First-principles data

## monoclinic Ti6C5N in C2/m, #12, O atom occupying a C lattice site (site 1 of 3), sublattice concentration 1/15
LDA results
density of electronic states g(E) within roughly 0.4 eV on either side of the Fermi level: 0.239 states/eV per atom

## trigonal Ti3Co3Ge2Si in P3, #143, neutral Ge vacancy (next to 6 Co and 3 Ti), 27-site supercell
GGA-PBE results
density of electronic states g(E) within roughly 0.4 eV on either side of the Fermi level: 0.814 states/eV per atom

## cubic barium strontium chromium oxide BaSrCr2O6 in Fm-3m, #225, W atom occupying a Cr lattice site, sublattice concentration 1/8
GGA-PBEsol results
remark: doubtful
density of electronic states g(E) within roughly 0.4 eV on either side of the Fermi level: 0.422 states/eV per atom
spin polarization around the Fermi energy: 13.96 %

## tetragonal cobalt platinum palladium silicide Co2PtPdSi2 in P-4m2, #115, Cu atom occupying a Co lattice site (site 2 of 2), doped with 12.5% copper
WC results
density of electronic states g(E) within roughly 0.4 eV on either side of the Fermi level: 0.424 states/eV per atom

## tetragonal barium palladium arsenide BaPd2As2 in P4/mmm, #123, neutral H at an interstitial site, 30-site supercell
r²SCAN results
density of electronic states g(E) within roughly 0.4 eV on either side of the Fermi level: 0.302 states/eV per atom

## PtNi2 in P-3m1
PW91 results
density of electronic states g(E) within roughly 0.4 eV on either side of the Fermi level: 1.346 states/eV per atom
spin polarization around the Fermi energy: -64.60 %
highest spin magnetic moment among all atomic sites: 0.745 μB

## orthorhombic magnesium gallium antimonide Mg6GaSb in Pmm2, #25, Si atom occupying a Sb lattice site, sublattice concentration 1/4
r2SCAN+D3(BJ) results
density of electronic states g(E) within roughly 0.4 eV on either side of the Fermi level: 0.404 states/eV per atom

## 1T-titanium disulfide, neutral interstitial Ti, +1.5% biaxial strain in the (0001) plane, 27-atom supercell
rSCAN results
remark: doubtful
density of electronic states g(E) within roughly 0.4 eV on either side of the Fermi level: 0.429 states/eV per atom

## orthorhombic NbWCN in Pmm2, #25, neutral W vacancy, 32-site supercell
PW91 results
density of electronic states g(E) within roughly 0.4 eV on either side of the Fermi level: 0.284 states/eV per atom

## Cu2Al3 in I4/mmm
r²SCAN results
density of electronic states g(E) within roughly 0.4 eV on either side of the Fermi level: 0.314 states/eV per atom

## TaWCN in Pmm2, neutral Ta vacancy, 32-atom cell
rSCAN results
density of electronic states g(E) within roughly 0.4 eV on either side of the Fermi level: 0.187 states/eV per atom

## PtPdNi2Si4 in Pm, Au substituting for Pt, 1 in 4
r²SCAN results
density of electronic states g(E) within roughly 0.4 eV on either side of the Fermi level: 0.291 states/eV per atom

## Ag3In in P-3m1, neutral In-on-Ag antisite (next to 12 Ag), 36-atom cell
GGA-PBEsol results
density of electronic states g(E) within roughly 0.4 eV on either side of the Fermi level: 0.309 states/eV per atom

## hexagonal molybdenum tantalum sulfide MoTaS4 in P-6m2, #187, neutral antisite Ta on the Mo sublattice, 24-site supercell
rev-vdW-DF2 results
density of electronic states g(E) within roughly 0.4 eV on either side of the Fermi level: 0.454 states/eV per atom

## tetragonal intermetallic Ti2TaRu3 in P4/mmm, #123, neutral antisite Ta on the Ti sublattice, 24-site supercell
LDA results
density of electronic states g(E) within roughly 0.4 eV on either side of the Fermi level: 0.650 states/eV per atom

## Ti2HfCN2 in P-3m1, neutral N interstitial, 24-atom cell
GGA-PBE results
density of electronic states g(E) within roughly 0.4 eV on either side of the Fermi level: 0.263 states/eV per atom